Compound  Symmetry  Case  Theory  Result  expt.
CaSO4 (calcium sulfate)  I-42m  -  hybrid DFT (HSE06)  theoretical direct band gap 8.40 eV; density 2.96 g/cm^3  CaSO4 (anhydrite, Cmcm): density 2.9 g/cm³
Rb2CrCl4 (rubidium tetrachlorochromate(II))  Cmce  -  r2SCAN+rVV10 fit to orders  magnon bandwidth from energy mapping 127 meV; paramagnetic Curie temperature θ_p by total-energy mapping of magnetic orders 491 K  Curie-Weiss temperature 92 K (orthorhombically distorted K2NiF4 type)
W2O3 (tungsten(III) oxide)  R-3c  nonmagnetic calculation  DFT (PBE)  density 12.78 g/cm^3; cohesive energy 6.72 eV atom⁻¹; total density of states (TDOS) at E_F 0.10 per eV per atom  -
WU2C3  R-3m  -  DFT (r2SCAN)  net magnetic moment μ 0.00 μB per atom  -